1. SiSn (No. 199): hybrid DFT (HSE06) (remark: doubtful: it includes the strain energy of another functional's geometry) formation energy 0.39 eV/atom
2. ScGe2Sb3Te8 (No. 8): SG4 (remark: doubtful: it includes the strain energy of another functional's geometry) formation energy -0.14 eV/atom
3. Sr3CaAu8Al4 (No. 44): DFT (LDA) (remark: doubtful: it includes the strain energy of another functional's geometry) formation energy -0.65 eV/atom
4. Ba2CaB2S6 (No. 12): DFT-PBEsol formation energy -1.42 eV/atom
5. Ti3Se (I-4): BEEF-vdW (remark: doubtful: it includes the strain energy of another functional's geometry) formation energy -0.59 eV/atom
6. CaBiSbO6 (No. 149): DFT (r2SCAN) formation energy -1.82 eV/atom
7. WReSSe3 (Pmn21), sheet, 1 layer: r2SCAN+D3(BJ) formation energy -0.36 eV/atom
8. Mo3W5Cr (No. 44): r2SCAN+rVV10 formation energy 0.06 eV/atom
9. Co2NiAl5 (No. 107): r2SCAN+rVV10 formation energy -0.36 eV/atom
10. Zr5Ti4Ir4 (No. 87): PET-OMat-S (machine-learned potential) formation energy -0.65 eV/atom
11. CaMgAg5 (No. 119): rVV10 (remark: doubtful: it includes the strain energy of another functional's geometry) formation energy -0.23 eV/atom
12. ScCuSe2 (No. 156): r2SCAN+SOC (remark: doubtful: it includes the strain energy of another functional's geometry) formation energy -1.29 eV/atom
13. U4N4ICl3 (No. 107): DFT-PBEsol formation energy -1.57 eV/atom
14. SnGeSi6 (P-42m): DFT-PBEsol formation energy 0.07 eV/atom
15. Sc4Hf3Zr3Co4 (No. 2): mBEEF (remark: doubtful: it includes the strain energy of another functional's geometry) formation energy -0.22 eV/atom
16. Li3Zn5Ag6 (Amm2): DFT (r2SCAN) formation energy -0.12 eV/atom
17. TaMo5Mn2Ru4 (No. 107): r2SCAN+rVV10 (remark: doubtful: it includes the strain energy of another functional's geometry) formation energy 0.15 eV/atom
18. HfWN (No. 156): r2SCAN+D3(BJ) formation energy -0.76 eV/atom
19. Pd6NiIn5 (No. 71): PET-OMat-S (machine-learned potential) formation energy -0.42 eV/atom
20. Ca2C3 (No. 58): DFT-PBEsol formation energy -0.13 eV/atom
21. Sn2PtS6 (No. 12): MACE-MPA-0+D3(BJ) (machine-learned potential) formation energy -0.52 eV/atom
22. HfTa2TiSe8 (Cm), sheet, 1 layer: r2SCAN+SOC (remark: doubtful: it includes the strain energy of another functional's geometry) formation energy -1.13 eV/atom
23. Co4Ni5 (No. 139): SOGGA (remark: doubtful: it includes the strain energy of another functional's geometry) formation energy 0.00 eV/atom
24. CoNiGe (Pmc21): r2SCAN+rVV10 (remark: doubtful: it includes the strain energy of another functional's geometry) formation energy -0.12 eV/atom
25. CuCd2GaTe4 (No. 121): r2SCAN+D3(BJ) (remark: doubtful: it includes the strain energy of another functional's geometry) formation energy -0.39 eV/atom
26. Li4SiGeS6 (No. 8): N12 formation energy -0.90 eV/atom
27. Ti2Nb2CN3 (No. 99): DFT-PBEsol formation energy -1.39 eV/atom
28. Ni4CuAl5 (No. 123): hybrid DFT (HSE06) (remark: doubtful: it includes the strain energy of another functional's geometry) formation energy -0.63 eV/atom
29. In3GaTeSe2S (No. 6): PET-OMAD-S+D3(BJ) (machine-learned potential) formation energy -0.42 eV/atom
30. Pt3S4Te2 (No. 12): mBEEF (remark: doubtful: it includes the strain energy of another functional's geometry) formation energy -0.36 eV/atom
31. MnCoSe2 (No. 115): r2SCAN+rVV10 (remark: doubtful: it includes the strain energy of another functional's geometry) formation energy -0.34 eV/atom
32. SrMgAg2Ga2 (P-3m1): AM05 (remark: doubtful: it includes the strain energy of another functional's geometry) formation energy -0.33 eV/atom